First-principles data

Formula; Symmetry; System; Functional; Result
Al2Te5; #12; two-dimensional crystal, 2-layer; HSE06+D3; calculated band gap 1.71 eV
TaAgCu2SSe3; #8; -; r2SCAN meta-GGA; "transverse speed of sound in a polycrystal 1.774 km/s; elastic Debye temperature 202.4 K"